Computed values

hafnium aluminum carbide Hf4AlC3 (P63/mmc) by r2SCAN => magnetization M 0.00 μ_B/atom
Sr2AuBi (Fm-3m) by r2SCAN+rVV10 => volume 30.9 Å³/atom
intermetallic Pt4Au5(100) (I4/mmm) by r2SCAN => workfunction 5.21 eV
magnesium cadmium selenide MgCd3Se4 (I-42m), carriers: holes by full matrix elements in PBEsol, on HSE06's bands => hole mobility μh (full matrix elements) 37 cm2/V·s